Calculated properties

We ran G0W0 from r²SCAN (with r²SCAN's spin-orbit coupling added) on trigonal strontium cadmium arsenide SrCd2As2 (space group P-3m1) and found that its minimum vertical band gap from one-shot GW with spin-orbit coupling is 0.91 eV and its calculated G₀W₀+SOC gap difference Eg(direct) − Eg(fundamental) is 0.00 eV.
We ran G0W0 from r²SCAN (with r²SCAN's spin-orbit coupling added) on triclinic bismuth oxide Bi4O7 (space group P-1) and found that its minimum vertical band gap from one-shot GW with spin-orbit coupling is 2.50 eV and its calculated G₀W₀+SOC gap difference Eg(direct) − Eg(fundamental) is 0.15 eV.
When tetragonal HgAl2GeAs4 (space group I-42m) is calculated with G0W0 from r²SCAN (with r²SCAN's spin-orbit coupling added), the minimum vertical band gap from one-shot GW with spin-orbit coupling is 1.32 eV and the calculated G₀W₀+SOC gap difference Eg(direct) − Eg(fundamental) is 0.00 eV.
When cubic BeAl6As4Se4 (space group F-43m) is calculated with G0W0 from r²SCAN (with r²SCAN's spin-orbit coupling added), the minimum vertical band gap from one-shot GW with spin-orbit coupling is 2.79 eV and the calculated G₀W₀+SOC gap difference Eg(direct) − Eg(fundamental) is 0.00 eV.
When orthorhombic Zn2AlAsSe2 (space group Imm2) is calculated with G0W0 from r²SCAN (with r²SCAN's spin-orbit coupling added), the minimum vertical band gap from one-shot GW with spin-orbit coupling is 2.70 eV and the calculated G₀W₀+SOC gap difference Eg(direct) − Eg(fundamental) is 0.00 eV.
When trigonal calcium bismuth oxide CaBi2O6 (space group P-31m) is calculated with G0W0 from r²SCAN (with r²SCAN's spin-orbit coupling added), the minimum vertical band gap from one-shot GW with spin-orbit coupling is 3.14 eV and the calculated G₀W₀+SOC gap difference Eg(direct) − Eg(fundamental) is 0.21 eV.
We ran G0W0 from r²SCAN (with r²SCAN's spin-orbit coupling added) on calcite-type indium(III) borate and found that its minimum vertical band gap from one-shot GW with spin-orbit coupling is 6.05 eV and its calculated G₀W₀+SOC gap difference Eg(direct) − Eg(fundamental) is 0.48 eV.
When monoclinic gallium aluminum antimonide GaAl2Sb3 (space group Cc) is calculated with G0W0 from r²SCAN (with r²SCAN's spin-orbit coupling added), the minimum vertical band gap from one-shot GW with spin-orbit coupling is 1.55 eV and the calculated G₀W₀+SOC gap difference Eg(direct) − Eg(fundamental) is 0.00 eV.
When orthorhombic Be2GeSiN4 (space group Pmn2_1) is calculated with G0W0 from r²SCAN (with r²SCAN's spin-orbit coupling added), the minimum vertical band gap from one-shot GW with spin-orbit coupling is 6.50 eV and the calculated G₀W₀+SOC gap difference Eg(direct) − Eg(fundamental) is 0.00 eV.
We ran G0W0 from r²SCAN (with r²SCAN's spin-orbit coupling added) on monoclinic BiAsO3 (space group P2_1/c) and found that its minimum vertical band gap from one-shot GW with spin-orbit coupling is 3.91 eV and its calculated G₀W₀+SOC gap difference Eg(direct) − Eg(fundamental) is 0.05 eV.
When rhombohedral Sr3SiN3 (space group R-3) is calculated with G0W0 from r²SCAN (with r²SCAN's spin-orbit coupling added), the minimum vertical band gap from one-shot GW with spin-orbit coupling is 0.65 eV and the calculated G₀W₀+SOC gap difference Eg(direct) − Eg(fundamental) is 0.07 eV.
When 1T-hafnium(IV) selenide is calculated with G0W0 from r²SCAN (with r²SCAN's spin-orbit coupling added), the minimum vertical band gap from one-shot GW with spin-orbit coupling is 2.28 eV and the calculated G₀W₀+SOC gap difference Eg(direct) − Eg(fundamental) is 0.95 eV.